Computed values

We ran r²SCAN, from the optical spectrum on Ag₃ZnIn (P2₁3, No. 198) and found that its plasma energy of the free electrons is 3.82 eV. When CdP₂ (cadmium diphosphide) (Pna2₁, No. 33) is calculated with an independent-particle absorption spectrum (r²SCAN, shifted to HSE06's gap), the computed height of the onset of absorption above the band gap is 0.36 eV. We ran HSE on Y₄CuS₃ (Pm-3m, No. 221) and found that its largest atomic moment is 0.14 μB and its magnetisation is 0.09 T. When AgCd₂GaS₄ (Pmn2₁, No. 31) is calculated with Boltzmann equation in r²SCAN+rVV10, the share of the lattice thermal conductivity that is tunnelling between modes at 300 K by the Boltzmann equation in r2SCAN is 6.03 %, the ratio of the best direction's lattice thermal conductivity to the worst's at 300 K by the Boltzmann equation in r2SCAN is 1.17, the lattice thermal conductivity in its worst direction at 300 K by the Boltzmann equation in r2SCAN is 1.62 W/(m K), the mean width of the phonons, as a share of their frequency, in r2SCAN with dispersion forces at 300 K is 2.2 % and the mean lattice thermal conductivity at 300 K by the Boltzmann equation in r2SCAN is 1.77 W/(m K). When Ag2CdSiSeS3 (Pc) is calculated with r²SCAN+rVV10, the density is 4.87 g/cm³, the energy above competing phases is 16 meV/atom and the cohesive energy is 3.57 eV/atom. When Ba4Bi2O (I4mm) (temperature: 600, bands: hse06, carriers: holes, doping: 19) is calculated with strained cells' stresses (r²SCAN), the longitudinal modulus, as AMSET was given it is 58 GPa. We ran r²SCAN+rVV10 on LaY₃Se₄ (P6₃/mmc, No. 194) and found that its net moment is 0.00 μB per atom. We ran r²SCAN+rVV10 on LaHfRh (Pnma, No. 62) and found that its density is 9.93 g/cm³, its energy above competing phases is 88 meV/atom, its cohesive energy is 6.12 eV/atom and its states at Fermi level is 1.14 per eV per atom.